reaction Ir(EtCp)* → Ir(cyclo[C(CHCH3)CHCHCHCH])* + H* on Ir(211); harmonic transition-state theory on r²SCAN+rVV10//rev-vdW-DF2 (remark: the same calculation in rev-vdW-DF2 missed its lab check on barriers); log10(kf/s⁻¹) at 200 °C: 8.6; log10(kf/s⁻¹) at 300 °C: 9.4; log10(kf/s⁻¹) at 400 °C: 9.9; log10 of the reverse rate constant in s⁻¹ at 300 °C, per site at unit coverages: -0.3
zirconium silicide Zr2Si (space group #140), missing zirconium atom; PBEsol + transition-state theory with r²SCAN vibrations (remark: the same calculation in r2SCAN missed its lab check on diffusion in compounds); log10 of the defect diffusivity in the basal plane in cm²/s at 300 °C: -16.1
Gd-substituted wurtzite AlN (8.33% cation-site substitution), (0001) film, 0% epitaxial strain, one Al44Gd4N48 SQS supercell, single-domain state; DFT-LDA (remark: not checked against measurements); 33 component of the piezoelectric stress tensor e: 1.77 C/m²; 31 component of the piezoelectric stress tensor e: -0.70 C/m²; 15 component of the piezoelectric stress tensor e: -0.39 C/m²; e31,f: -1.36 C/m²
Al vacancy on the Al/Ru-terminated (112) surface of Os2Al3-type Ru2Al3, most stable bulk-truncated termination; r²SCAN (remark: this method missed its lab check on pure metals' adatoms; this ideal face wouldn't be stable in equilibrium; uses lower magnetic states in which it wasn't relaxed); barrier height for migration along the [-110] direction: 1.13 eV; activation energy Q for [-110] diffusion, formation plus migration, at exact stoichiometry and 300 °C: 2.14 eV; Em along [-110] (from the lowest metastable state on the path): 0.39 eV; diffusion barrier Em perpendicular to [-110]: 2.13 eV; Ea of diffusion ⊥ [-110], formation energy included, stoichiometric crystal at 300 °C: 3.14 eV